[DFT (r2SCAN)] MoCoNi2Si5 in Imm2, (010) surface, 7.6 Å film: surface energy = 1.67 J/m2
[vdW-DF2] Zn6S3Se2Te in P3m1, no. 156, Li_Zn (site 4 of 6), 1/18 substitution (remark: doubtful): net spin moment of the cell = 0.072 μB, largest spin moment on one atom = 0.017 μB
[hybrid DFT (HSE06)] Ga3Al2P2As3 in C2, no. 5, Fe_Ga (next to 3 As and 1 P), 1/9 substitution: calculated widest gap near the Fermi level = 1.240 eV, calculated gap between filled and empty levels = 1.240 eV, net spin moment of the cell = 5 μB, largest spin moment on one atom = 3.792 μB
[hybrid DFT (HSE06)] Ta5Mo in P4/mmm, no. 123, neutral C_i, Mo-rich limit, 24-atom supercell (remark: doubtful: it includes the strain energy of another functional's geometry): formation energy = -1.38 eV
[r2SCAN+D3(BJ)] TiSe2O6 in R3, no. 146, Bi_Ti, 1/4 substitution: lattice constant a = 4.904 Å, mean distance from the doped site to its 6 nearest neighbours = 2.277 Å, change in volume per atom = 3.470 %
[HSEsol] CoPtNi3 in R3m, no. 160, (11-20) surface, 5.1 Å thick (remark: doubtful): work function = 4.47 eV
[SCAN] Ir2HgO6 in P-31m, no. 162, neutral Ir_i, 27-site supercell, all Δμ = 0 relative to the elemental phases (remark: doubtful: it includes the strain energy of another functional's geometry): formation energy = 0.34 eV
[hybrid DFT (HSE06)] Sn4Sb3Te in Cmmm, no. 65, neutral Sb_i, cell size N_atoms = 32: density of states within about 0.4 eV of the Fermi level = 0.382 states/eV per atom